With DFT-HSE06, we obtain for the (100) surface of NaFeF3 (Pnma) (5.7 Å film) (remark: doubtful: the result may have an error that comes from the set-up or the analysis) a largest spin moment on one atom of 3.491 μB.
Calculations on P on the Te site in TlSe-type In0.5Ga0.5Te (1 out of 16) with DFT-r2SCAN yield a lattice constant a of 8.399 Å, a lattice constant c of 6.790 Å, a mean distance from the doped site to its 2 nearest neighbours of 2.376 Å and a change in volume per atom of -3.296 %.
Calculations on Ni on the Ti site in cubic MgTi2O4 (doped with 12.5% nickel) with DFT-r2SCAN yield a density of states within about 0.4 eV of the Fermi level of 0.237 states/eV per atom, a spin polarisation near the Fermi level of -4.59 %, a net spin moment of the cell of 4.023 μB and a largest spin moment on one atom of 1.656 μB.
Calculations on a thin film exposing the (100) face of Ti2NbC (slab thickness of about 10 Å, indexed in the ordered cell, Ti atoms nearest the surface replaced with Cr) with HSE12s yield a calculated band gap of 0.0 eV.
Calculations on a thin film exposing the (001) face of CsF2 (thickness of about 11 Å, with substitution of the outermost F by Br) with DFT (LDA) yield a work function of 6.0 eV.
With DFT-r2SCAN, we obtain for the (101) surface of Ba3Lu2O6 (I4/mmm) (8.4 Å film) an ionization energy of 4.2 eV.
With BLYP, we obtain for TiAg2F8 (P-3m1) a volume of 15 Å³/atom.
Calculations on Cu3AgO4 (Pmmm) with DFT-HSE06 (remark: doubtful: a missing or small moment may come from starting with too little spin, or none) yield a calculated band gap of 0.0 eV.
Calculations on MgCu2SiTe4 (Pmn21) with mBJ yield a calculated band gap of 1.2 eV.
Calculations on a thin film exposing the (101) face of Hf2Ni2Ga (slab thickness of about 12 Å, indexed in the ordered cell, Ni atoms nearest the surface replaced with Pt) with SG4 yield a calculated band gap of 0.0 eV.
With r2SCAN+SOC, we obtain for Ti on the Ta site (next to 10 Co and 2 Rh) in Ta3RhCo8 (P2/m) (1 out of 6) a density of states within about 0.4 eV of the Fermi level of 0.837 states/eV per atom.
With DFT-HSE06, we obtain for a neutral Ni-on-Ir antisite defect (next to 10 Ir and 2 Ni) in Ir3Ni (Pmmm) (iridium-rich, 32 atoms/cell) (remark: doubtful: it includes the strain energy of another functional's geometry) a formation energy of 0.3 eV.